With r²SCAN, we obtain for a Ga atom (bonded to 5 O at 1.81 to 2.07 Å) in amorphous indium gallium zinc oxide with an atomic ratio of In:Ga:Zn = 10:1:1 (quenched sample no. 5, free of defects) (remark: such values missed their lab check; a learned potential made the glass) a ⁷¹Ga quadrupolar coupling constant C_Q of -17.0 MHz and a quadrupolar asymmetry of 0.84.
With r²SCAN, we obtain for an O atom (bonded to 1 In and 3 Ga at 1.91 to 2.16 Å) in amorphous In-Ga mixed oxide with a molar In-to-Ga ratio of 1:2 (quenched sample no. 7, free of defects) (remark: such values missed their lab check; a learned potential made the glass) an electric quadrupole coupling constant C_Q of the O-17 nucleus of -3.37 MHz and a quadrupolar asymmetry of 0.15.
With PBEsol ΔSCF on r2SCAN geometries, we obtain for an N atom (bonded to 6 Ti at 2.08 to 2.23 Å; 3.0 Å from the defect's centre; 2.1 Å into the electrode from the electrode's other outer plane) at O on N's site (4.2 Å into the electrode from the electrode's outer plane) in a stack of m-HfO2(010) with TiN(001) top and bottom electrodes (remark: atoms' shifts narrowly missed their lab check; one small model of the interface; the stack has a lower, rebuilt form) a N 1s core-level shift relative to the same atom in the defect-free structure of 0.09 eV, an initial-state component of the N 1s CLS vs. the same atom in the defect-free cell of 0.06 eV and a screening part of the defect-induced N 1s core-level shift (same atom, with vs. without the defect) of 0.03 eV.
With rev-vdW-DF2, we obtain for the band of the bend of CH bonded to two C and Ru (mixed with the C-C stretch of CH bonded to two C and Ru; the highest in wavenumber of 3 such; 2 modes per cell) at the reacting site before the step O-H* + O-Ru(EtCp)* → (O)2Ru* + EtCpH (earlier: Ru(EtCp)(dmpd) binds at O-H and loses dmpd as Hdmpd; dmpd = 2,4-dimethylpentadienyl) on amorphous SiO2 surface model (OH coverage = 4.1 nm⁻²) (computational cell 1.5 nm² in area) (remark: such values missed their lab check in r2SCAN+rVV10; one small patch, and a learned potential made the glass) an intensity-weighted band center in the harmonic approximation of 1201 1/cm.
With ωB97M-V//ωB97X-D3(BJ), we obtain for gaseous SbH2(NHtBu) (name: (tert-butylamido)dihydridoantimony) (remark: the ion is at best metastable) a Sb(5p) character of the attached electron's orbital at the anion's equilibrium geometry of 59 %, a N(2p) character of the attached electron's orbital at the anion's equilibrium geometry of 20 %, a H(1s) character of the attached electron's orbital at the anion's equilibrium geometry of 10 %, a residual weight of the relaxed anion's extra-electron orbital after projecting out the occupied free-atom shells of 5 % and an rms radius of the anion orbital holding the extra electron after geometry relaxation of 2.3 Å.
Calculations on a copper–lutetium defect pair (Cu(i)–Lu(Hf)) in monoclinic hafnium dioxide (charge -1, spin 1/2, about C1 symmetry, nucleus: Cu with 4 O at 1.96 to 2.34 Å, 3 Hf at 2.59 to 2.74 Å and 1 Lu at 2.64 Å, part of the defect and with the most spin) with DD-PBE0 on HSE06 geometries (remark: transition-metal guests' couplings missed their lab check; this charge is never the stable one) yield an isotropic hyperfine coupling constant a_iso for ⁶³Cu of 1936 MHz and a ⁶³Cu anisotropic hyperfine constant b (A∥ = a + 2b) of 43.0 MHz.
With rev-vdW-DF2//r2SCAN+rVV10, we obtain for the etch step (*Si)2(*SiH)Si• + HBr(g) → (*Si)2(*SiH)SiBr + H(g) (the dangling bond taking Br from HBr) on Si(100)(2×1) with two H atoms per dimer (one on each Si) (simulation box with 1.18 nm² in-plane area) (remark: not checked against measurements) an adsorption energy E_ads before reaction (negative = exothermic) of -0.36 eV, a ΔE_rxn with reactants and products at infinite separation of 0.32 eV, a reaction energy from separated reactants to adsorbed products of 0.27 eV and a desorption energy of the gas-phase product of 0.04 eV.
Calculations on the etch step *Ga + *OH + HF(g) → *Ga-F + H2O(g) (HF turning OH into H2O; once the site has reacted with 1 HF) on bare β-Ga2O3(010) (1.37 nm² cell) with r2SCAN+rVV10 (remark: not checked against measurements; a higher saddle may lie on the way; includes a rearrangement after desorption; the surface is metastable, as it has a lower form) yield a maximum energy increase from any state to any later state along the reaction path, counting desorption of 1.76 eV.
With r2SCAN ΔSCF on r2SCAN+rVV10 geometries, we obtain for an O atom (bonded to C and Si) of intact adsorbed Si(OEt)4 on hydroxylated monoclinic ZrO2(-111) surface (4.5 bridging OH/nm²) (adsorption density 0.75 nm⁻²) (remark: not checked against measurements; a bond of the surface opens) an O 1s core-level shift relative to O bonded to C and Si in gas-phase TEOS of -0.78 eV, an initial-state part of the O 1s shift (relative to O bonded to C and Si in gaseous Si(OEt)4) of 0.29 eV and a final-state (screening) part of the O 1s shift (relative to O bonded to C and Si in gaseous Si(OEt)4) of -1.07 eV.
With RPBE on r2SCAN geometries, we obtain for Os migration by the interstitial mechanism in TiB2 (P6/mmm) (remark: not checked against measurements; may not be converged with the cell's size) a formation energy of the highest transition state for Os migration, referenced to bulk Os of 12.33 eV.
Calculations on a Ga atom (bonded to 5 O at 1.81 to 2.09 Å) in amorphous In-Ga mixed oxide with a molar In-to-Ga ratio of 1:1 (quenched sample no. 8, free of defects) with HSE06 on r2SCAN geometries (remark: such values missed their lab check; a learned potential made the glass) yield a ⁷¹Ga quadrupolar coupling constant C_Q of -15.9 MHz.
With r²SCAN, we obtain for an O atom (bonded to 3 In and 1 Zn at 1.98 to 2.23 Å) in amorphous In-Zn oxide (In:Zn = 5:1) (defect-free, quenched sample 4) (remark: such values missed their lab check; a learned potential made the glass) an electric quadrupole coupling constant C_Q of the O-17 nucleus of -2.13 MHz and a quadrupolar asymmetry of 0.70.